compound; case; functional; remark; quadrupole coupling C_Q of ¹⁷O [MHz]
a-InGaZnO₄ obtained at a quenching rate of 270 K ps⁻¹; "O atom (bonded to 1 In, 1 Ga and 1 Zn; 3.72 Å from the defect) at interstitial H (charge -1; as a hydroxyl; nearest metals Zn at 2.4 Å, Zn at 2.5 Å, In at 2.7 Å, In at 2.8 Å and Ga at 3.2 Å)"; HSE06 on r²SCAN geometries; "such values missed their lab check; a learned potential made the glass; metals trap two of the electrons, and in HSE06 such forms are almost never as stable as charge +1"; 3.81